Computed values

With DFT-HSE06, we obtain for a missing gallium atom with 3 added H near the interface of amorphous Al2O3 on amorphous InGaZnO4 (within non-crystalline InGaZnO4, 0.4 Å from interface no. 1) (remark: one site in one model; this method missed its lab check) an a_iso (17O, atom with the most spin, q = +1) of -77.2 MHz.

With DFT-HSE06, we obtain for a vacant Ga site with added H near the interface between amorphous SiO2 and the amorphous InGaZnO4 beneath it (within non-crystalline InGaZnO4, 2.6 Å from interface no. 1) (remark: one site in one model; this method missed its lab check) an a_iso (17O, atom with the most spin, q = -1) of -46.7 MHz.

With DFT-HSE06, we obtain for oxygen interstitial close to the amorphous Al2O3/amorphous InGa3Zn2O8 interface (6.4 Å into the amorphous InGa3Zn2O8 from interface 2, bonded to 1 O at charge +2, bonded to 1 Ga + 2 In + 1 Zn at charge -2) (remark: one site in one model; this method missed its lab check) an a_iso (17O, atom with the most spin, q = +1) of -50.3 MHz.

With DFT-HSE06, we obtain for defect complex of Sn_In and H near the interface of amorphous HfO2 on amorphous In2O3 (within non-crystalline In2O3, 3.0 Å from interface no. 1) (remark: one site in one model; this method missed its lab check) an a_iso (17O, atom with the most spin, q = +3) of -51.8 MHz.